Calculated properties

With DFT-r2SCAN, we obtain for Th2GaPd4O3 (I4/mmm, no. 139) a rigidity modulus of 55 GPa and a Young's modulus E of 148 GPa.

Calculations on Al5ZnMg5CsTe14 (P1, no. 1) with DFT-r2SCAN yield a rigidity modulus of 14 GPa and a Young's modulus E of 36 GPa.

With DFT-r2SCAN, we obtain for Cs3CuSiSe4 (Cm) a rigidity modulus of 8 GPa and a Young's modulus E of 20 GPa.

Calculations on CoBe3CuO5 (R3m, no. 160) with r2SCAN+U yield a rigidity modulus of 114 GPa and a Young's modulus E of 290 GPa.

With DFT-r2SCAN, we obtain for Ga3CoZn2O8 (R-3m, no. 166) a rigidity modulus of 89 GPa and a Young's modulus E of 233 GPa.

Calculations on Os3WSc2 (P63/mmc, no. 194) with DFT (LDA) yield a rigidity modulus of 60 GPa and a Young's modulus E of 167 GPa.

With r2SCAN+rVV10, we obtain for ZnAgKTe2 (Pnma, no. 62) a rigidity modulus of 17 GPa and a Young's modulus E of 44 GPa.

Calculations on Cd3PI2 (P-3m1) with r2SCAN+rVV10 yield a rigidity modulus of 7 GPa and a Young's modulus E of 20 GPa.

Calculations on GaCuTeSe (Cc, no. 9) with r2SCAN+rVV10 yield a rigidity modulus of 30 GPa and a Young's modulus E of 78 GPa.

With r2SCAN+U, we obtain for Na2CuO2 (Immm) a rigidity modulus of 26 GPa and a Young's modulus E of 70 GPa.

With r2SCAN+U, we obtain for MgMnAl2O6 (R3) a rigidity modulus of 139 GPa and a Young's modulus E of 345 GPa.

Calculations on Hg2Se5 (C2, no. 5) with r2SCAN+rVV10 yield a rigidity modulus of 13 GPa and a Young's modulus E of 33 GPa.

Calculations on Ru2TiTe (Fm-3m, no. 225) with DFT-r2SCAN yield a rigidity modulus of 25.6 GPa and a Young's modulus E of 73.6 GPa.

Calculations on Mg2Zn3Ti5O15 (R-3) with r2SCAN+U yield a rigidity modulus of 76 GPa and a Young's modulus E of 202 GPa.

Calculations on MgCa4Sr5Te10 (R-3m, no. 166) with DFT-r2SCAN yield a rigidity modulus of 23 GPa and a Young's modulus E of 58 GPa.

Calculations on Co4Fe8Te3Se9 (Pm) with DFT-r2SCAN yield a rigidity modulus of 13 GPa and a Young's modulus E of 32 GPa.